First-principles data

With DFT-r2SCAN, we obtain for an In atom (bonded to 5 O; 2.78 Å from the defect) at an O vacancy holding two H (charge +2; as one H on metal and a hydroxyl; the missing O was bonded to 2 In, 1 Ga and 1 Zn; nearest metals Ga at 1.9 Å, In at 2.2 Å, In at 2.6 Å, Zn at 2.6 Å and Zn at 3.5 Å) in low-density amorphous structure of InGaZnO$_{4}$ at 4.75 grams per cubic centimetre (remark: such values missed their lab check, which had only other elements; a learned potential made the glass) a ¹¹⁵In nuclear quadrupole coupling constant (C_Q) of 174 MHz and an electric field gradient asymmetry parameter of 0.82.